[DFT-LDA] Al4 Ir2 Ni1 Pt1 (P4mm, No. 99): electronic DOS in a window of about ±0.4 eV centered on the Fermi energy = 0.293 states/eV per atom
[GGA-PBEsol] Ag1 Al1 Sc4 Zn2 (R-3m, No. 166) (remark: without LO-TO splitting): highest optical phonon frequency at Γ = 296 cm^-1
[r²SCAN+D3(BJ)] Bi4 Ge1 Sn1 Te8 (Cm, No. 8): avg. interlayer spacing = 14.22 Å
[BEEF-vdW] MnO2, (001) film, about 10 Å thick (remark: not the ground state): magnetic moment per atom = 1.0 μ_B/atom
[HSE] Mg1 S5 Se1 Zn5 (P3m1, No. 156), substitutional P impurity at the Se site, substitution level 1/4 (remark: doubtful: it includes the strain energy of another functional's geometry): substitutional energy = 2.4 eV
[r²SCAN] Ca1 La1 Si2, slab cut parallel to the (001) plane, approximately 13 Å thick, indexed in the ordered unit cell, with Ga on the outermost Si sites: calculated band-gap energy = 0.0 eV
[HSE] Mg2GeO4 (Fddd), (001) surface, 10.8 Å film: γ_surf = 1.1 J/m^2
[HSE] S5 Te1 Zn6 (100) surface (C2, No. 5), 11.6 Å thick film: electron affinity χ = 3.3 eV
[r²SCAN] Co1 Ga3 Ti2 (P6_3/mmc, No. 194): magnetic moment per atom = 0.5 μ_B/atom
[HISS+SOC] As2 Cs4 Zn1 (11-20) surface (R-3m, No. 166), 6.2 Å thick film: calculated minimum direct energy gap = 0.988 eV
[sX-LDA] Pb3 S2 Se1 (C2/c, No. 15): calculated band-gap energy = 0.5 eV
[DFT-LDA] C5 Hf2 Nb2 Ti1 (R-3m, No. 166): electronic DOS in a window of about ±0.4 eV centered on the Fermi energy = 0.264 states/eV per atom
[PBEsol+SOC] RbNiC2N2Br (I4/mmm), neutral Ni vacancy (next to 4 N), 28-atom cell: calculated largest energy gap near the Fermi level = 0.377 eV, calculated HOMO-LUMO gap = 0.000 eV
[r²SCAN+rVV10] Ca1 La4 Zn5 (P4/mmm, No. 123): mean atomic volume = 26 Å3/atom
[GGA-PBEsol] Zr3MnAl3Si2 (P-62m), (10-10) surface, 11.4 Å film: γ_surf = 1.8 J/m^2
[vdW-DF-cx] Ca1 Mo1 O4 (C2/m, No. 12), substitutional Na impurity at the Ca site (site 1 of 2), substitution level 1/4: cell spin magnetic moment = 1 μ_B, highest spin moment of any atom = 0.258 μ_B
[HSE] Al4 C1 O4 (Cmc2_1, No. 36): calculated largest energy gap near the Fermi level = 5.182 eV, calculated HOMO-LUMO gap = 5.182 eV
[r²SCAN+rVV10] Ga1 Ni1 Pd1 Sc1 (F-43m, No. 216), neutral Sc-on-Pd antisite defect, 32-atom supercell: electronic DOS in a window of about ±0.4 eV centered on the Fermi energy = 0.582 states/eV per atom
[HSE] Cu1 Mg1 Ni1 Sc1 (F-43m, No. 216): calculated band-gap energy = 0.0 eV
[HSE] Ir1 Rh1 (Pmmn, No. 59), neutral Ir-on-Rh antisite defect, Ir-rich environment, 32 atoms per supercell (remark: doubtful: it includes the strain energy of another functional's geometry): energy of formation = 0.0 eV
[HSE] In1 S6 Sc3 (R3, No. 146), substitutional Sb impurity at the S site (site 2 of 2), substitution level 1/24: substitutional energy = 3.3 eV
[GGA-PBEsol] Al4 As1 Ga3 P6 (Cm, No. 8), substitutional In impurity at the Ga site (site 1 of 3), substitution level 1/9: substitutional energy = 0.5 eV
[r²SCAN+D3(BJ)+SOC] Bi2 S1 Se2 (Cm, No. 8): mean atomic volume = 28 Å3/atom
[BEEF-vdW] Co1 Ge2 La2 (C2/m, No. 12), neutral La-site vacancy (11-fold site), supercell size: 30 atoms, reference: pure elements (remark: doubtful: it includes the strain energy of another functional's geometry): energy of formation = 3.9 eV